1. HfZrMoCu (F4̄3m): hybrid DFT (HSE06) formation energy per atom 0.0 eV per atom
2. SrNiSn₂Si (I4mm): hybrid DFT (HSE06) K0 74 GPa
3. FrCs3Br4 (Cmmm): hybrid DFT (HSE06) formation energy per atom -1.9 eV per atom
4. AlSnO₃ (P3̄1m), using the AlGeO₃ cell parameters: hybrid DFT (HSE06) computed energy band gap 4.2 eV